DFT results

We ran TASK on a near-interface V_Si at the polar faces of 4H-SiC under nitrided SiO2 (3.2 Å into the 4H-SiC from interface 1, the Si face, (0001), of 4H-SiC against nitrided SiO2, at a site bonded to 4 C) (remark: one site in one model; a metastable level in HSE06; the same calculation in HSE06 missed its lab check) and found that its thermodynamic charge-state transition energy (-1/-2) measured from the valence band top of 4H-SiC is 1.65 eV.